Computed values

Sr2CoN2 in C2/m was studied in DFT (r2SCAN), where its ∂Eg/∂p equals -19.5 meV/GPa, its computed slope of Eg versus the natural logarithm of volume equals 1.14 eV, its computed hydrostatic deformation potential of the lowest direct gap (dE/d ln V) equals 0.65 eV, its d ln μ/d ln V of the magnetic moment μ equals 0.52 and its bulk modulus under hydrostatic loading equals 58.6 GPa.
L12 ErPt3 was studied in DFT (r2SCAN), where its 5d-projected electron count per Er site in the occupied bands equals 2.3, its normalized first moment of the occupied Er 5d projected density of states about EF equals -3.44 eV, its 5d-projected electron count per Pt site in the occupied bands equals 9.0 and its normalized first moment of the occupied Pt 5d projected density of states about EF equals -3.09 eV.
Sc6Al2CO in Fm-3m was studied in DFT (r2SCAN), where its density of electronic states at εF equals 0.49 per eV per atom.
Within DFT (r2SCAN), Ca2Ir2Pt in Immm is found to have a L* (CIELAB colour) of 73, a CIELAB red-green coordinate a* of 2, a colour coordinate b* of -1 and a chroma C* of 2.
C18H12N4O4 in P-1 was studied in r²SCAN+rVV10, where its E_hull equals 252 meV/atom, its cohesive energy per atom equals 5.36 eV/atom and its D_calc equals 1.62 g/cm3.
YPd4CuGa2 in R-3m was studied in DFT (r2SCAN), where its orbital-resolved DOS at EF for Y 4d (eV⁻¹ per Y atom) equals 0.62, its orbital-resolved DOS at EF for Pd 4d (eV⁻¹ per Pd atom) equals 0.24, its orbital-resolved DOS at EF for Cu 3d (eV⁻¹ per Cu atom) equals 0.19, its orbital-resolved DOS at EF for Ga 4s (eV⁻¹ per Ga atom) equals 0.070 and its orbital-resolved DOS at EF for Ga 4p (eV⁻¹ per Ga atom) equals 0.51.
Within DFT (r2SCAN), Co2FeGa in P4/mmm is found to have a G-modulus of 101 GPa, a Young's modulus of 260 GPa, a Poisson's ratio σ of 0.28, a D_calc of 8.80 g/cm3, a bulk modulus under hydrostatic loading of 197 GPa and a universal anisotropy factor AU of 1.1.
Within DFT (r2SCAN), Sc4Mg5Ni2 in P2/m is found to have a principal EFG component Vzz at the Ni site of 5.57 ×10²¹ V/m², a nickel electric field gradient (EFG) asymmetry parameter of 0.03, a Ni NQCC (absolute value) of 21.8 MHz and a highest pure quadrupole resonance frequency of nickel of 10.9 MHz.
SrRuO3 in P6_3/mmc was studied in DFT (r2SCAN), where its ε2 at 3 eV excluding the intraband (Drude) term equals 1.6 and its ε2 at 5 eV excluding the intraband (Drude) term equals 6.1.
Within DFT (r2SCAN), Sc2Ru3Ir in P6_3/mmc is found to have a mean atomic volume of 16.2 A^3/atom.
Within DFT (r2SCAN), Sr2AuZn2 in C2/m is found to have a 5d-projected electron count per Au site in the occupied bands of 9.8, a normalized first moment of the occupied Au 5d projected density of states about EF of -4.79 eV, a 3d-projected electron count per Zn site in the occupied bands of 10 and a normalized first moment of the occupied Zn 3d projected density of states about EF of -7.46 eV.
Within DFT (r2SCAN), SrNp2F11 in Ibam is found to have a volume magnetization μ0M of 0.12 T and a spin polarization P at the Fermi energy of 48 %.
Sr3MgGe2O8 in P-3m1 was studied in DFT (r2SCAN), where its principal EFG component Vzz at the Mg site equals -0.55 ×10²¹ V/m², its magnesium electric field gradient (EFG) asymmetry parameter equals 0.00, its Mg NQCC (absolute value) equals 2.63 MHz, its highest pure quadrupole resonance frequency of magnesium equals 0.788 MHz, its principal EFG component Vzz at the Ge site equals -7.34 ×10²¹ V/m² and its germanium electric field gradient (EFG) asymmetry parameter equals 0.00.
Within r²SCAN shifted to the HSE06 gap, Bi2(SO4)3 in C2/c is found to have a n∞ of 1.79, a high-frequency dielectric constant ε∞ of 3.20, a real part of the complex refractive index at 589 nm of 1.82, a double refraction at long wavelengths of 0.050, a refractive-index anisotropy at 589 nm of 0.053 and a reciprocal dispersive power of 42.
SrPrIO6 in P-31c was studied in DFT (r2SCAN), where its shortest I–O bond length equals 1.89 Å, its shortest Pr–O bond length equals 2.41 Å and its shortest Sr–O bond length equals 2.56 Å.
Within r²SCAN+U, FeSnWO6 in C2/c is found to have a G-modulus of 94.2 GPa, a Young's modulus of 243 GPa, a Poisson's ratio σ of 0.29, a D_calc of 7.44 g/cm3, a bulk modulus under hydrostatic loading of 193 GPa and a universal anisotropy factor AU of 0.32.
Zr4MnIr3 in I4/mmm was studied in DFT (r2SCAN), where its magnitude of ms(Zr) with SOC equals 0.16 μB, its magnitude of ms(Mn) with SOC equals 3.54 μB and its net spin moment with SOC equals 3.02 μB per formula unit.
C24H22CuN4O10S2 in P-1 was studied in r²SCAN+rVV10, where its S NQCC (absolute value) equals 0.581 MHz and its highest pure quadrupole resonance frequency of sulfur equals 0.293 MHz.
Within r²SCAN+rVV10, Y8Bi3Te4Se in R-3m is found to have an ε1 at 633 nm of 5.3 and an imaginary part of the dielectric function at 633 nm of 5.6.
Rh2Ga3 in I4/mmm was studied in DFT (r2SCAN), where its free-carrier plasma energy without interband screening equals 4.12 eV, its minimum unscreened plasma energy over polarizations equals 2.56 eV, its first (lowest) plasmon energy equals 18.18 eV, its solar absorptance at zero transmittance equals 46 %, its luminous transmittance of a 10 nm thick film equals 32 % and its hyperbolic bandwidth equals 0.00 eV.
Within DFT (r2SCAN), the 189Os nuclear gamma resonance (NGR) spectrum of TbOs2Si2 in I4/mmm is found to have an isomer shift δ at the Os site referred to the iridium-189 source of 0.18 mm/s.
Mg5InAl in C2/c was studied in DFT (r2SCAN), where its hyperbolic bandwidth equals 0.00 eV and its avg. Im ε_inter for λ from 800 to 2500 nm equals 65.
Within r²SCAN+rVV10, C10H14N2O2S in P-1 is found to have a shortest H–N bond length of 1.03 Å, a shortest C–H bond length of 1.08 Å, a shortest C–N bond length of 1.28 Å, a shortest C–C distance of 1.39 Å and a shortest O–S bond length of 1.43 Å.
NaMo6Cl13 in P-1 was studied in r²SCAN+U+rVV10 shifted to the HSE06 gap, where its direct-transition absorption onset at α = 1 × 10⁴ cm⁻¹ equals 3.62 eV, its computed energy difference ΔE (absorption onset minus band gap) equals 0.06 eV, its direct-transition absorption onset at α = 10 × 10⁴ cm⁻¹ equals 3.69 eV, its coefficient of direct absorption for 589 nm light equals 0.00 per μm and its theoretical maximum power conversion efficiency of a 0.5 μm thick solar cell from direct absorption equals 0.8 %.